DFT results

Formula, Space group, Case, Functional, Remark, Result
Mo3ReS8, -, "sheet, in-plane strain: +2%, biaxial", PET-OMat-S (machine-learned potential), -, strain energy 10.28 meV atom⁻¹; avg. in-plane σ2D (tension > 0) 2.724 N/m
TiTaO4, I-4m2, under uniaxial strain of +1% in the [100] direction, MACE-MPA-0 (machine-learned potential), -, "strain energy 0.136 meV atom⁻¹; σ (uniaxial, tension positive) 0.454 GPa"
cadmium chloride, R-3m, +1% isotropic strain within the (0001) plane, PBE+D3(BJ), -, strain energy 1.006 meV atom⁻¹; half-trace of the in-plane stress tensor (compression negative) 0.634 GPa
LuTa3O9, P21/m, "-2.25% biaxial strain in the (100) plane, other dimensions held", DFT-PBEsol, -, strain energy 15.68 meV atom⁻¹; half-trace of the in-plane stress tensor (compression negative) -9.155 GPa
tetragonal indium monotelluride, I4/mcm, under uniaxial strain of -2.25% in the [110] direction, vdW-DF-C09, -, "strain energy 2.166 meV atom⁻¹; σ (uniaxial, tension positive) -0.973 GPa"
GdCo3B2, P6/mmm, "+3% uniaxial strain along [0001], other dimensions held", DFT-PBEsol, doubtful, strain energy 9.331 meV atom⁻¹
Mg7PbSe6Te2, Amm2, under uniaxial strain of +1.2% in the [001] direction, PBE+D3(BJ), -, "strain energy 0.249 meV atom⁻¹; σ (uniaxial, tension positive) 0.226 GPa"
Ge2SbAlS5, -, "sheet, in-plane strain: -0.8%, biaxial", SevenNet-l3i5 (machine-learned potential), -, strain energy 0.418 meV atom⁻¹; avg. in-plane σ2D (tension > 0) -0.545 N/m
Ba2TiSnO6, Fm-3m, "(001) plane strained biaxially by +2.4%, remaining dimensions unchanged", rigid-ion Morse (force field), -, strain energy 15.80 meV atom⁻¹; half-trace of the in-plane stress tensor (compression negative) 7.357 GPa
zinc-blende InAs, F-43m, -2% uniaxial strain along [001], GFN1-xTB (tight binding), -, "strain energy 0.796 meV atom⁻¹; σ (uniaxial, tension positive) -0.442 GPa"
YScSi2O7, C2, +0.5% isotropic strain within the (001) plane, DFT-PBE, -, strain energy 0.347 meV atom⁻¹; half-trace of the in-plane stress tensor (compression negative) 1.075 GPa
RbLaMn4As4, C2/m, shear strain of +2.25% between the [010] and [001] directions, MACE-MPA-0 (machine-learned potential), -, strain energy 1.292 meV atom⁻¹; τ 0.938 GPa
Mg4Zn3O7, R3m, -0.5% isotropic strain within the (0001) plane, DFT-PBEsol, -, strain energy 0.631 meV atom⁻¹; half-trace of the in-plane stress tensor (compression negative) -1.844 GPa
nickel, -, shear strain of +2.25% between the [110] and [001] directions, ADP (force field), -, strain energy 2.233 meV atom⁻¹; τ 2.915 GPa
YFe3GaBi, P-6m2, under uniaxial strain of +1.5% in the [1-100] direction, SevenNet-0 (machine-learned potential), -, "strain energy 1.132 meV atom⁻¹; σ (uniaxial, tension positive) 1.317 GPa"
pyrite-type magnesium ditelluride, -, +1.5% isotropic strain within the (111) plane, MACE-MPA-0 (machine-learned potential), -, strain energy 2.913 meV atom⁻¹; half-trace of the in-plane stress tensor (compression negative) 1.007 GPa